DFT results

Q: What does r2SCAN+rVV10 give for the band of the O-H stretch of OH bonded to two Hf (the 2nd highest in wavenumber of 3 such; 2 modes per cell) on amorphous HfO₂ surface with 6.7 OH groups per nm² (simulation cell of 1.2 nm²) (remark: such values missed their lab check in r2SCAN+rVV10; one small patch, and a learned potential made the glass)?
A: The minimum harmonic wavenumber among the band's modes is 3808 cm-1 and the upper end of the band's harmonic frequency range is 3816 cm-1.

Task: estimate the r2SCAN+rVV10 result for the band of the wag of CH2 bonded to C and N (mixed with the umbrella of CH3 bonded to C; 3 modes per cell) at the reacting site after the step Si-H* + Hf(NEtMe)4 → Si-Hf(NEtMe)3* + HNEtMe on H–Si(100)(2×1) with one Si–H bond per dimer atom (simulation cell of 1.2 nm²) (remark: the product may have lower forms).
Answer: minimum harmonic wavenumber among the band's modes 1358 cm-1 and upper end of the band's harmonic frequency range 1371 cm-1

Task: estimate the r2SCAN+rVV10 result for the band of the Si-O stretch of OH bonded to Si (mixed with the bend of OH bonded to Si; motion of the slab's own bonds; 3 modes per cell) at the reacting site before the step O-H* + Mo(NtBu)2(NMe2)2 → O-Mo(NtBu)2(NMe2)* + HNMe2 on low-cristobalite SiO₂(101) (single-silanol coverage: 4.9 nm⁻²) (simulation cell of 1.6 nm²) (remark: such values missed their lab check in r2SCAN+rVV10).
Answer: minimum harmonic wavenumber among the band's modes 890 cm-1, upper end of the band's harmonic frequency range 922 cm-1, harmonic wavenumber for polarization perpendicular to the surface 921 cm-1 and harmonic vibrational wavenumber for polarisation in the surface plane 905 cm-1

Q: What does r2SCAN+rVV10 give for the band of the antisymmetric C-H stretch of CH3 bonded to N (the 3rd highest in wavenumber of 3 such; 4 modes per cell) at the reacting site after the step N-H* + HfCp(NMe2)3 → N-Hf(C5H5)(NMe2)2* + HNMe2 on β-Si₃N₄(0001) (NH₂: 6.0 nm⁻², NH: 6.0 nm⁻²) (simulation cell of 1.5 nm²) (remark: such values missed their lab check in r2SCAN+rVV10; the product may have lower forms)?
A: The minimum harmonic wavenumber among the band's modes is 2952 cm-1, the upper end of the band's harmonic frequency range is 2972 cm-1, the harmonic wavenumber for polarization perpendicular to the surface is 2955 cm-1 and the harmonic vibrational wavenumber for polarisation in the surface plane is 2961 cm-1.